Simulation summary

With TASK, we obtain for mercury incorporated on the gallium sublattice in GaInCuAgTe4 in I-4, #82 (20% Hg-doped) a computed largest energy gap near the Fermi level of 0.868 eV and a computed occupied-unoccupied gap of 0.000 eV.
Calculations on TaVO4 in P2/c, #13 with TPSSh (remark: doubtful) yield a computed largest energy gap near the Fermi level of 1.531 eV.